With hybrid DFT (HSE06), we obtain for KNa₂VO₄ (space group I4̄2m, tetragonal) (under an applied pressure of 2.5 GPa) a theoretical band gap of 5.58 eV.
Calculations on LaNi₂Al₃ (space group P6/mmm, hexagonal) with hybrid DFT (HSE06) yield a theoretical band gap of 0.00 eV.
With PBEsol+DMFT, we obtain for L11 PdPt (space group R-3m) a theoretical band gap of 0.00 eV.
With optB86b-vdW, we obtain for Nb5Ni (space group Cmmm) a theoretical band gap of 0.00 eV.